Computed values

Calculations on an O vacancy in amorphous In-Ga-Zn oxide (In:Ga:Zn = 3:1:2) (168-atom sample no. 7, Fermi level at the conduction band minimum, against ½O2) with DFT-HSE06 (remark: a learned potential made the glass; not checked against measurements) yield a lowest formation energy plus long-range migration barrier (charge +2) of 3.03 eV. Calculations on anatase TiO2 ((001) film at -1% biaxial strain, space group I41/amd, the ideal anatase cell's axes a ≤ b) with DFT-PBEsol (remark: the same calculation in PBEsol on the r2SCAN+rVV10 structure missed its lab check) yield an optical permittivity along a of 6.83, an optical permittivity along b of 6.83 and an optical permittivity along c of 6.21. With r2SCAN with spin–orbit coupling, we obtain for Pd5As in #12 (r2SCAN-relaxed structure, a < b < c) a product ρλ of resistivity and mean free path (constant mean free path, from the conductivity's mean over directions) of 16.0 ×10⁻¹⁶ Ω m². With r2SCAN with semicore states, we obtain for an O atom (bonded to 1 In, 1 Ga and 2 Zn at 1.88 to 2.29 Å) in amorphous InGaZnO4 (cooled at 270 K/ps) (defect-free, quenched sample 2) (remark: such values missed their lab check; a learned potential made the glass) a quadrupole coupling C_Q of ¹⁷O of 3.88 MHz. Calculations on a bismuth dopant on a hafnium site (Bi_Hf) in tetragonal hafnia with DD-RSH-CAM (remark: this method missed its lab check) yield a highest stable charge of 1 e and a lowest stable charge of -1 e. Calculations on gaseous Ir(EtCp)2 (name: bis(ethylcyclopentadienyl)iridium) with ωB97M-V//ωB97X-D3(BJ) yield a change in the cation's energy on relaxing from the neutral's geometry of -0.89 eV. Calculations on the gas-phase dissociative ionization e⁻ + SbCl2(NMe2) → SbCl(NMe2) + Cl⁺ + 2 e⁻ with PBE0-D3(BJ)//ωB97X-D3(BJ) (remark: not checked against measurements) yield a thermochemical threshold energy at 0 K of 16.47 eV. With r2SCAN-D4//ωB97X-D3(BJ), we obtain for the Br⁻ + Sc channel in DEA to gaseous ScBr (remark: not checked against measurements; a ground state's spin is unsure) a thermochemical threshold energy at 0 K of 1.05 eV. Calculations on the reaction HfCl4 → HfCl4* (between the inhibitors) at a full inhibitor layer of bis(dimethylamino)dimethylsilane (bound by SiMe2(NMe2)2 → SiC4H12N* + C2H6N*; 1.3 per nm²) on bare C54-TiSi2(001) slab (1.57 nm² periodic slab model) with r2SCAN+rVV10 (remark: not checked against measurements; the slab has a lower form) yield a reaction energy (from the separated reactants to the adsorbed products) of -2.85 eV. Calculations on free-standing monolayer h-BN with a four-atom hole (one N and its three neighbours) whose 6 rim atoms each carry one H, plus one adsorbed Pd atom with rev-vdW-DF2 on r2SCAN+rVV10 geometries (remark: the same calculation in r2SCAN+rVV10 missed its lab check) yield a binding energy (at its deepest site, against the free atom, positive if bound) of 1.17 eV, an energy relative to the free atom (at the transition state for passing through) of -0.54 eV, an energy relative to an adatom on the pristine sheet (at its deepest site) of -0.06 eV and an energy relative to an adatom on the pristine sheet (at the transition state for passing through) of 0.57 eV. Calculations on an aluminum dopant on an yttrium site adjacent to the hydrogen interstitial (Al_Y–H_i) in cubic yttria in #206 (most stable geometry for each charge state) with DD-r2SCAN (remark: not checked against measurements) yield a relaxation volume (charge +2, Fermi level at the valence band top) of -5.1 Å³ and a relaxation volume (charge +2, Fermi level at the conduction band bottom) of 4.2 Å³. With harmonic transition-state theory on optB88-vdW//rev-vdW-DF2, we obtain for the surface reaction CH3CH2OH_ads → CH3CHOH_ads + H_ads on Ir(111) with 11.6 × 10¹⁴ cm⁻² of preadsorbed F (periodic surface cell of 1.03 square nanometres) (remark: the same calculation in rev-vdW-DF2 missed its lab check on clean surfaces' barriers; any barrier to entering the layer is left out) a log10 of the reaction probability per collision from the gas (300 °C, if the layer doesn't block it) of 0.0. Calculations on the boron–vacancy pair (B_C–V_C) in diamond (carbon) (most stable geometry for each charge state) with DD-r2SCAN yield a transition level above valence band (0/-1) of 1.89 eV, a pressure coefficient of the transition level's height above the valence band (0/-1) of -3 meV/GPa and a pressure coefficient of the transition level's depth below the conduction band (0/-1) of 9 meV/GPa. Calculations on the reaction HfCp(NMe2)3 → C11H22HfN3* + H* (by C-H scission; HfCp(NMe2)3 = (cyclopentadienyl)tris(dimethylamido)hafnium) at a full inhibitor layer of benzenethiol (bound by PhSH → C6H5* + S* + ½ H2; 2.0 per nm²), less one molecule per cell, on bare (110) face of tungsten (lateral cell area 1.48 nm², under 10 Pa of gas) with transition-state theory on optB88-vdW//r2SCAN+rVV10 (remark: not checked against measurements; assumes that the H is carried off; with estimated vibrations) yield a log10 of the net rate per site in s⁻¹, ignoring competing reactions (150 °C) of 3.9, a log10 of the net rate per site in s⁻¹, ignoring competing reactions (250 °C) of 2.2 and a log10 of the net rate per site in s⁻¹, ignoring competing reactions (350 °C) of 0.7. With PBEsol ΔSCF on HSE06 geometries, we obtain for an added N atom (bonded to 3 Al at 1.82 to 2.00 Å and 1 In at 2.16 Å; 2.6 Å into the amorphous Al2O3 from the interface) at an O vacancy with added N (charge -1; 2.6 Å into the amorphous Al2O3 from the interface) in a stack of a-Al2O3-coated a-InGaZnO4 (remark: atoms' shifts narrowly missed their lab check; one small model of the interface; includes a wider rearrangement of the stack) a core-level N 1s binding energy (from the valence band maximum of amorphous InGaZnO4, calibrated to one measured line) of 394.76 eV. With HISS, we obtain for V_O with added Cl near the a-SiO2/a-InGaZnO4 interface (depth in a-InGaZnO4 = 3.3 Å, relative to interface 1) (remark: one site in one model; includes a wider rearrangement of the stack; a lower structure may be missing; not checked against measurements) a binding energy (positive if bound) relative to a free Cl atom (Fermi level at the VBM of amorphous InGaZnO4) of -0.89 eV and a binding energy (positive if bound) relative to a free Cl atom (Fermi level at mid-gap of amorphous InGaZnO4) of 0.88 eV. Calculations on a single H2O inserted into amorphous In-Ga-Zn oxide (2:1:3 cation ratio) as an intact molecule or an OH pair (at a site beside a void where it rests at charge 0 as two hydroxyls, with O bonded to Zn at 1.97 Å, Zn at 2.08 Å, In at 2.26 Å, and O bonded to Ga at 1.84 Å, Zn at 2.04 Å, Fermi level at the conduction band minimum, against water vapour) with HSE06 (relaxed in HSE06) (remark: a learned potential made the glass; not checked against measurements, and a related check on crystals missed; without dispersion; one site in one model) yield a formation energy (charge 0) of -0.76 eV. With rev-vdW-DF2//r2SCAN+rVV10, we obtain for the reaction [C8H17S]* + Mo(CO)6 → [C8H17S]Mo(CO)5* + CO at a full inhibitor layer of 1-octanethiol (bound by OctSH + OH* → C8H17S* + H2O; 4.5 per nm²), less one molecule per cell, on a-Al2O3 with a surface OH coverage of 7.2 per nm² (1.11 nm² periodic slab model) (remark: not checked against measurements; one patch of a glass that a learned potential made; the slab has a lower form) a reaction energy (from the separated reactants to the adsorbed products) of 0.99 eV and a reaction energy (from the separated reactants to the separated products) of 1.12 eV. With rev-vdW-DF2, we obtain for Mo in place of one Sc atom in the top plane of the Sc-terminated ScSi(010) surface (axes c < a < b) (remark: this method missed its lab check on pure metals; reference state: run without spin, though it may be magnetic) a segregation energy (from the like site 4.8 Å deep, negative if this site is favored) of 0.35 eV. With rev-vdW-DF2//r2SCAN+rVV10, we obtain for the reaction N(surface) + 3/2 F2(g) → 3 F(surface) + 1/2 N2(g) on β-Si3N4(0001) with 6.0 F and 6.0 NH per nm², after replacing 2.7 N per nm² by 3 F each (1.50 nm² cell) (remark: not checked against measurements; a rebuilt layer, which a real surface needn't reach; this coverage is unstable against its neighbours, or a lower structure was missed) a mean reaction energy (from zero up to this coverage) of -9.33 eV. Calculations on the reaction HCl* → Cl* + H* on Si-terminated tetragonal MoSi2(112) precovered with 8.1 Cl per nm² (periodic surface cell of 1.24 square nanometres) with optB88-vdW//rev-vdW-DF2 (remark: the same calculation in rev-vdW-DF2 missed its lab check on clean surfaces' barriers; the surface itself rearranges; the layer rearranges into a lower form than its reference; the layer has a lower arrangement that the search missed; counts from the reactant's rearranged layer; the top may be too high, as its layer is in a higher form than the reactant's; may include a further rebuilding of the surface) yield an activation barrier from the adsorbed reactant of 1.03 eV. Calculations on F at an interstitial site in a-Ga2O3 (defect charge -1, fluoride anion with Ga–F bonds of 2.07 Å and 2.18 Å) with DFT-r2SCAN (remark: a learned potential made the glass) yield a highest harmonic wavenumber of the defect's atoms, with the host held of 335 cm-1 and a Bader charge of that F of -0.82 e. With DFT-r2SCAN, we obtain for the Σ21 (111) twist grain boundary in rock-salt TiN (remark: not checked against measurements; the work of separation may be too high; may not be converged) a work of separation of 4.11 J/m². With LAK + Landauer transport, we obtain for Cu at the Σ5(001) twist GB in fcc Rh (replacing Rh, 2.77 solute atoms per nm²) (remark: the same calculation in r2SCAN missed its lab check on pure metals' clean boundaries; may not be converged) a specific resistance added to the clean boundary's of 0.056 fΩ m², a specific resistance of 0.431 fΩ m², a mean electron reflection probability of 50.8 % and a Landauer conductance per area of 1.179 ×10¹⁵ S/m².